First-principles data

rhombohedral YOF, Si<sub>O</sub> center | r2SCAN (remark: this charge state isn't settled) | d<sub>min</sub>(Si–Y), q = -4 2.53 angstrom | distance of the Si atom from the lattice site, charge -4 0.64 angstrom